Calculated properties

* Al4AsP3 [P-43m]: PBEsol orientationally averaged effective hole mass (harmonic average) 0.321 m0, arithmetic mean of the Voigt and Reuss shear moduli 44.12 GPa, Hill Young's modulus E_H 112.5 GPa, frequency of the highest optical mode at Γ in the computed cell 423.2 cm-1, energy relative to the composition-weighted average of AlP and AlAs in their F-43m forms 5.259 meV/atom, Poisson's ratio (Voigt–Reuss–Hill average) 0.275
* MgGeN2 [No. 166], -1.5% (0001) biaxial strain: PBEsol orientationally averaged effective hole mass (harmonic average) 0.672 m0, arithmetic mean of the Voigt and Reuss shear moduli 167.6 GPa, Hill Young's modulus E_H 401.6 GPa, elastic stiffness c11 511.9 GPa, elastic stiffness c12 133.6 GPa
* cubic perovskite CsHgF3: optB88-vdW (remark: doubtful) orientationally averaged effective hole mass (harmonic average) 0.858 m0
* LiPN2 [I-42d]: PBEsol orientationally averaged effective hole mass (harmonic average) 1.223 m0, arithmetic mean of the Voigt and Reuss shear moduli 98.86 GPa, Hill Young's modulus E_H 239.4 GPa, elastic stiffness c11 262.9 GPa, elastic stiffness c12 23.82 GPa
* GaAs, -4.5% biaxial (111) strain at constant perpendicular cell length: r2SCAN+rVV10 orientationally averaged effective hole mass (harmonic average) 0.162 m0, strain-induced change in total energy 61.63 meV/atom, mean biaxial stress (tension positive) -10.71 GPa [experimental value: unstrained GaAs (F-43m): hole mass 0.45 m_e (valence band mass)]
* Ca2TeS [No. 123]: revPBE orientationally averaged effective hole mass (harmonic average) 0.352 m0
* cubic Rb2S, -1.6% (001) biaxial strain: PBEsol (remark: doubtful) orientationally averaged effective hole mass (harmonic average) 2.378 m0
* β-cristobalite SiO2 [No. 122], +2% (001) biaxial strain: rSCAN orientationally averaged effective hole mass (harmonic average) 2.695 m0, strain-induced change in total energy 0.291 meV/atom, mean biaxial stress (tension positive) 0.797 GPa
* wurtzite AlN [P63mc], +2% biaxial strain in the (0001) plane: r2SCAN orientationally averaged effective hole mass (harmonic average) 0.668 m0, strain-induced change in total energy 11.90 meV/atom, mean biaxial stress (tension positive) 9.092 GPa
* ScAl2GaN4 [No. 166]: PBE orientationally averaged effective hole mass (harmonic average) 0.695 m0
* zinc blende SiGe, -1.5% (001) biaxial strain: r2SCAN orientationally averaged effective hole mass (harmonic average) 0.161 m0, strain-induced change in total energy 5.074 meV/atom, mean biaxial stress (tension positive) -2.587 GPa
* cristobalite-type BPO4 [I-4]: PBE (remark: doubtful) orientationally averaged effective hole mass (harmonic average) 3.828 m0
* HfPtSi [No. 216]: PBEsol orientationally averaged effective hole mass (harmonic average) 0.435 m0, arithmetic mean of the Voigt and Reuss shear moduli 70.70 GPa, Hill Young's modulus E_H 186.9 GPa, elastic stiffness c11 245.2 GPa, elastic stiffness c12 139.0 GPa
* rock salt MgS: PBEsol orientationally averaged effective hole mass (harmonic average) 0.484 m0, arithmetic mean of the Voigt and Reuss shear moduli 55.19 GPa, Hill Young's modulus E_H 134.3 GPa, elastic stiffness c11 154.1 GPa, elastic stiffness c12 41.47 GPa
* rhombohedral GeTe, +1.6% biaxial (0001) strain at constant perpendicular cell length: SCAN (remark: doubtful) orientationally averaged effective hole mass (harmonic average) 0.081 m0 [experimental value: GeTe (R3m): hole mass 0.3 m_e (2e+20 carriers per cm³, density-of-states)]
* Ca3NSb [Pm-3m]: RPBE orientationally averaged effective hole mass (harmonic average) 0.174 m0